First-principles data

gaseous HfCl3(hmds), name: (bis(trimethylsilyl)amido)trichlorohafnium by ωB97M-V//ωB97X-D3(BJ) → Hf 5d share of the extra electron's orbital in the relaxed anion 63 %, Hf 6s share of the extra electron's orbital in the relaxed anion 16 %, Cl 3p share of the extra electron's orbital in the relaxed anion 8 %, share of the extra electron's orbital in the relaxed anion that lies outside the free atoms' occupied shells 8 %, root-mean-square radius of the extra electron's orbital in the relaxed anion 1.8 Å